{"formula": "rhodium monosilicide", "sg": "P213, #198", "case": "point defect O_{i}", "xc": "r2SCAN", "relaxation volume in a 216-site supercell [Å3]": 13.6, "separation between the defect atom and its nearest Si neighbour [Å]": 1.72, "Q_Bader(O), defect atom [e]": -1.59}
{"formula": "Al3Ir", "sg": "P63/mmc, #194", "case": "off-center substitutional Cl at the Al site, the 2b Al site", "xc": "r2SCAN", "remark": "the lattice has imaginary phonons in one or more functionals", "relaxation volume in a 192-site supercell [Å3]": 8.7, "separation between the defect atom and its nearest Al neighbour [Å]": 2.43, "displacement of the Cl defect atom from its site center [Å]": 1.23}
{"formula": "magnesium monoxide", "case": "v_{O}-Li_{Mg} associate, in its lowest form at each charge", "xc": "r2SCAN", "remark": "not checked against measurements", "relaxation volume of the defect with charge 0 [Å3]": 0.9}
{"formula": "rutile germanium(IV) oxide", "case": "point defect Ga_{Ge}, in its lowest form at each charge", "xc": "DD-r²SCAN", "remark": "not checked against measurements", "charge-state -1 relaxation volume, Fermi level pinned to the valence band edge [Å3]": 3.1, "V_rel (q = -1, EF = CBM) [Å3]": -5.2, "strain derivative of the defect formation energy, dE_f/dε, for biaxial tension in the (001) plane, q = -1, EF at the VBM [meV/%]": -64, "strain derivative of the defect formation energy under uniaxial tension along [100], charge state -1, Fermi level at the VBM [meV/%]": -17}
{"formula": "monoclinic hafnium(IV) oxide", "sg": "P21/c, #14", "case": "point defect Mg_{i}, in the lowest form on its migration path", "xc": "PBEsol", "remark": "a rival form or path lies close; not checked against measurements", "charge-state +2 relaxation volume, Fermi level pinned to the valence band edge [Å3]": 6.6, "V_rel (q = +2, EF = CBM) [Å3]": 9.6}
{"formula": "zircon-type hafnium(IV) silicate", "case": "point defect Ga_{i}, in the lowest form on its migration path", "xc": "HSE06", "remark": "not checked against measurements", "charge-state +3 relaxation volume, Fermi level pinned to the valence band edge [Å3]": 11.4, "V_rel (q = +3, EF = CBM) [Å3]": 23.2}
{"formula": "beta-trisilicon tetranitride", "case": "point defect Sb_{i}, in the lowest form on its migration path", "xc": "r2SCAN", "remark": "not checked against measurements", "charge-state +1 relaxation volume, Fermi level pinned to the valence band edge [Å3]": 8.0, "V_rel (q = +1, EF = CBM) [Å3]": 10.3}
{"formula": "diamond (carbon)", "case": "O_{C}-Al_{C} associate, in its lowest form at each charge", "xc": "r2SCAN", "relaxation volume of the defect with charge 0 [Å3]": 11.9, "min. slope of formation energy vs. (001) biaxial tensile strain across orientational variants of the defect, charge 0 [meV/%]": -656, "maximum dE_f/dε over defect orientations for biaxial tensile strain in the (001) plane, charge state 0 [meV/%]": -479, "lowest slope of formation energy vs. tensile strain among defect orientations, uniaxial stress along [110], charge 0 [meV/%]": -421, "rate of change of the formation energy with uniaxial-stress tensile strain along [110], q = 0, highest value over orientations [meV/%]": -226}